Simulation summary

| Formula | Space group | Case | Functional | N(E) within ~0.2 eV of EF [states/eV per atom] | Spin polarization ratio near the Fermi energy [%] | max. atomic spin moment ms [μB] | Energy relative to the unstrained structure [meV per atom] | Average in-plane stress (σxx + σyy)/2 (tensile > 0) [GPa] |
|---|---|---|---|---|---|---|---|---|
| WCo5 | Cmmm | +1.2% biaxial strain in the (001) plane | DFT-PBEsol | 1.255 | -28.66 | 1.103 | 2.866 | 3.493 |